Simulation summary

Crystal	Space group	System	Theory	Remark	Energy of substitution [eV]
Sn<sub>3</sub>GeS<sub>3</sub>Se<sub>5</sub>	P3m1	chromium substitutional on tin (CrSn) (site 2 of 3), 1 out of 12	HSE06	doubtful: it includes the strain energy of another functional's geometry	-0.31
Pd2Si	P31m	In substituting for Si (site 2 of 2), 1 in 9	HSE06	-	0.49
Pt<sub>3</sub>ZrMg<sub>2</sub>	P4/mmm	hafnium substitutional on zirconium (HfZr), 1 out of 4	PBEsol	doubtful	-0.02
CdYb<sub>2</sub>S<sub>4</sub>	I4<sub>1</sub>/amd	bismuth substitutional on cadmium (BiCd), 1 out of 4	LDA	doubtful: it includes the strain energy of another functional's geometry	1.98